formula; symmetry; system; functional; remark; result
amorphous In-Ga-Zn-O (In:Ga:Zn = 1:1:4); -; "Zn atom (bonded to 3 O and 1 H; to 4 O without the defect; 1.73 Å from the defect) at an O vacancy holding two H (charge 0; as two H on metals; the missing O was bonded to 1 Ga and 2 Zn; nearest metals Zn at 1.8 Å, Zn at 1.9 Å, Ga at 2.4 Å, Zn at 3.3 Å and Ga at 3.3 Å)"; LAK on r2SCAN geometries; "such values missed their lab check; a learned potential made the glass"; zinc-67 quadrupolar coupling C_Q -15.9 MHz
cubic trinickel silicide (Ni3Si); Pm-3m; V_Si–B complex, B next to 12 Ni; r²SCAN; not checked against measurements; "E_b of interstitial B to the vacancy (no ZPE, E_b > 0 for attraction) 2.20 eV; interstitial B–vacancy binding energy including zero-point energy (positive = attractive) 2.31 eV"
glassy InGaZnO4; -; "O atom (bonded to 1 In and 2 Ga; 3.48 Å from the defect) at an O vacancy (charge +2; the missing O was bonded to 3 In and 1 Zn; nearest metals Zn at 1.7 Å, In at 2.2 Å, In at 2.3 Å, Ga at 3.1 Å and Ga at 3.3 Å)"; LAK on r2SCAN geometries; "such values missed their lab check; a learned potential made the glass; includes a lasting rearrangement of the glass"; electric quadrupole coupling constant C_Q of the O-17 nucleus 4.63 MHz
reaction Al(hfac)Cl2* → AlCl2* + hfac* on Al-terminated θ-CuAl2(001); -; hfac: hexafluoroacetylacetonate; harmonic transition-state theory on rev-vdW-DF2; "this method missed its lab check on barriers; DFT didn't follow the whole path"; "log10 of the forward rate constant in s⁻¹ at 200 °C 3.6; log10 of the forward rate constant in s⁻¹ at 300 °C 5.4; log10 of the forward rate constant in s⁻¹ at 400 °C 6.6; log10 of the reaction probability per incident gas molecule at 300 °C 0.0"
amorphous In-Ga-Zn-O (In:Ga:Zn = 2:3:1); -; "O atom (neighbours Ga at 1.96 Å (which has 4 O), Ga at 2.00 Å (5 O), Zn at 2.01 Å (4 O), In at 2.31 Å (6 O); 2.58 Å from the defect) at interstitial H (charge 0; as H on metal; nearest metals Zn at 1.9 Å, Zn at 1.9 Å, In at 2.8 Å, In at 3.0 Å and Ga at 3.2 Å)"; LAK on r2SCAN geometries; "a learned potential made the glass; this form is never the stable one in HSE06"; "local s spin magnetization inside the PAW sphere 0.004 electrons; on-site p spin magnetisation within the PAW radius 0.078 electrons"
Si0.5Ge0.5(100) 2×1 with a single F bonded to each dimer atom; -; etch step (*Ge)2(*SiF)GeF + F2(g) → (*Ge)2GeF2 + *SiF2 (F2 breaking the Ge-Si dimer bond), 1.22 nm² cell; rev-vdW-DF2//r2SCAN+rVV10; "not checked against measurements; one random arrangement of the alloy"; reaction energy from the separated reactants to the product -7.28 eV
gas-phase reaction CrO2Br2 → CrO2Br + Br; -; -; ωB97M(2)//PBE0-D3(BJ); -; BDE at 298 K 300.2 kJ/mol
SiCl2N(C(CH3)(NCH3))(CH3) adsorbed on a silicon-terminated CoSi2(111) slab; -; -; r2SCAN+rVV10//rev-vdW-DF2; the same calculation in rev-vdW-DF2 missed its lab check; formation energy with gas-phase CH4, NH3, SiH4, HCl and H2 molecules as reference 0.42 eV